DFT results

C14H10Br2 in P21/c, at 0.5 GPa by HSE06+D3 → average electron effective mass 2.50 m0
LiAlC4N4 in P-43m by PBEsol → average electron effective mass 2.15 m0
Cd4SnSiO8 in P2/m by SOGGA11 → average electron effective mass 0.21 m0
Be2BO3H in R-3c, +3% biaxial strain in the (0001) plane by mTASK → average electron effective mass 3.05 m0
CClN in I4mm, at 1.5 GPa by LDA → average electron effective mass 1.22 m0
C4H4N6S2 in C2/c, at 4 GPa by r2SCAN+rVV10 (remark: doubtful) → average electron effective mass 3.28 m0
HfMnIrGe in F-43m by r2SCAN → average electron effective mass 0.38 m0
CBrAs in R3m, -1% biaxial strain in the (0001) plane by HSE06+D3 → average electron effective mass 1.15 m0
LiNbRhGa in F-43m by MS0 → average electron effective mass 0.30 m0
Mg2TaN3 in C2/c by mBEEF → average electron effective mass 0.64 m0
beta-GaS in P63/mmc, +6.75% shear strain between [11-20] and [1-100] by HSE06+D3 → average electron effective mass 0.48 m0
gray Se by HSE06+D3 → average electron effective mass 0.35 m0
Tl2HgSnS4 in C2, on the lattice of Cs2HgSnS4 by rSCAN (remark: doubtful) → average electron effective mass 0.59 m0
Ga4BP5 in R3m, at 6 GPa by r2SCAN+D3(BJ) → average electron effective mass 0.25 m0
SrYF5 in C2/c by BLYP → average electron effective mass 0.90 m0
Ca2Zr2S3O3 in Fmm2 by PBEsol → average electron effective mass 0.45 m0
C10H10Br2N2 in P-1, at 4 GPa by rVV10 → average electron effective mass 1.97 m0
cubic perovskite BaTiO3, at 16 GPa by LDA → average electron effective mass 0.51 m0 [experiment: BaTiO3 (P4mm) at ambient pressure: electron mass 6.5 m_e]
Cs4Sn2Cl4IBr3 in Amm2 by MGGAC → average electron effective mass 0.30 m0
BaTa2S6 in C2/m, -1% biaxial strain in the (100) plane by r2SCAN → average electron effective mass 0.86 m0
C12H14N4O6Zn in P-1, at 1 GPa by HSE06+D3(BJ) → average electron effective mass 1.62 m0
Ag2TeI6 in R-3 by r2SCAN+D3(BJ) → average electron effective mass 1.54 m0
C18H14O2Se2 in P-1, on the lattice of C18H14O2S2 by rVV10 (remark: doubtful) → average electron effective mass 1.12 m0
W2MoSe6 in P-6m2, +1.5% biaxial strain in the (0001) plane, other dimensions held by r2SCAN+D3(BJ) → average electron effective mass 0.70 m0
RbLiMoO4 in P31c, -0.5% biaxial strain in the (0001) plane by PBEsol (remark: doubtful) → average electron effective mass 4.41 m0
Na6AsPS8 in Pm, -2% uniaxial strain along [001] by PBEsol (remark: doubtful) → average electron effective mass 1.88 m0
Pb2SnTiO6 in Fm-3m, +2.25% biaxial strain in the (001) plane, other dimensions held by PBEsol → average electron effective mass 0.28 m0
Ag2AlTlS4 in I-4 by OFR2 → average electron effective mass 0.13 m0
NaAlS2 in R-3m, on the lattice of AgAlS2 by PBEsol → average electron effective mass 0.27 m0
MnPdPtO6 in P-31m by r2SCAN+rVV10 (remark: not the ground state) → average electron effective mass 1.10 m0
ZrSn2S6 in P-3m1 by r2SCAN+rVV10 → average electron effective mass 0.66 m0
FeNb2S6 in Cm, -1.6% uniaxial strain along [010] by r2SCAN+D3(BJ) → average electron effective mass 0.96 m0